Within DFT (PBEsol), Hg3Zn2Se5 (Imm2, orthorhombic) is found to have a bulk modulus of 56 GPa. Zn3CdO4 (P-43m, cubic) was studied in DFT (PBEsol), where its bulk modulus equals 134 GPa.